First-principles data

According to EAM (force field), monoclinic Ni-Cu compound NiCu7 (C2/m) ((001)-plane biaxial strain: +2.4%) has an E_strained − E_unstrained of 10.97 meV atom⁻¹ and a mean in-plane stress (negative in compression) of 6.025 GPa.
At the GLLB-SC level, orthorhombic silicon diselenide (Ibam) ((100)-plane biaxial strain: -1.5%) shows an effective mass of electrons of 0.68 m_e.
At the DFT (PBEsol) level, trigonal Y2Al5BN8 (P3m1) shows an effective mass of electrons of 0.34 m_e.
At the AM05 level, tetragonal chromium titanium zirconium nitride CrTi3ZrN5 (I4mm) shows a density of electronic states g(E) within roughly 0.2 eV on either side of the Fermi level of 0.373 states/eV per atom, a spin polarization around the Fermi energy of -10.10 % and a largest atomic spin magnetic moment of 2.354 μB.
At the r2SCAN meta-GGA level, hexagonal hafnium molybdenum nitride HfMoN2 (P-6) (uniaxial strain ∥ [0001]: +2%) shows a density of electronic states g(E) within roughly 0.4 eV on either side of the Fermi level of 0.175 states/eV per atom.
At the DFT (PBE) level, trigonal Mg2STe (P3m1) ((11-20)-plane biaxial strain: +2.4%) shows an average volume per atom of 29 Å3/atom.
According to PET-OMAD-S (machine-learned potential), tetragonal In2GaBAs4 (I-4) has a formation energy per atom of -0.1 eV atom⁻¹.
At the DFT (PBEsol) level, orthorhombic calcium titanium niobium oxide Ca2TiNbO6 (Pmm2) shows an average volume per atom of 12 Å3/atom.
At the MACE-MPA-0 (machine-learned potential) level, rhombohedral lanthanum zirconium oxide La4Zr3O12 (R-3) (remark: without LO-TO splitting) shows a top zone-centre optical mode of 696 cm-1.
According to r2SCAN meta-GGA, rhombohedral Mg2SnSiO6 (R3) ((0001)-plane biaxial strain: +3%) (remark: doubtful) has a hole effective mass (harmonic mean over directions) of 2.522 m_e.
At the DFT (PBE) level, LiAlSn2P4 (I-4) (at 6 GPa) shows an average volume per atom of 21 Å3/atom.
At the DFT (PBEsol) level, K3TaNb2O9 (P4/mmm) (+2.25% shear strain between [001] and [110]) shows a mean nearest-neighbour (NN) spacing of 2.151 Å, a min. Nb–1NN distance of 1.989 Å and a d_max from Nb to its first coordination shell of 1.999 Å.
According to DFT (PBEsol), tetragonal barium calcium niobium oxide BaCaNb2O6 (P4/mmm) ((001)-plane biaxial strain: -4.5%) has a lattice parameter a of 3.846 Å, a lattice parameter c of 8.263 Å, a D_calc of 6.238 g cm⁻³, a mean nearest-neighbour (NN) spacing of 2.111 Å, a min. Ca–1NN distance of 2.720 Å and a d_max from Ca to its first coordination shell of 2.761 Å.
At the DFT (PBE) level, trigonal Re-Ru compound ReRu (P-3m1) shows an average volume per atom of 14 Å3/atom.
At the rev-vdW-DF2 level, monoclinic SnZrS2Se2 (P2/m) shows a formation energy per atom of -0.9 eV atom⁻¹.
According to DFT-LDA, orthorhombic Fe3C (iron carbide) (Pnma) (remark: doubtful) has a total magnetic moment per atom of 1.0 Bohr magnetons per atom. In the lab, it shows a saturation moment per atom of 1.2 μB (cementite, 291 K, average per Fe atom at 18 C).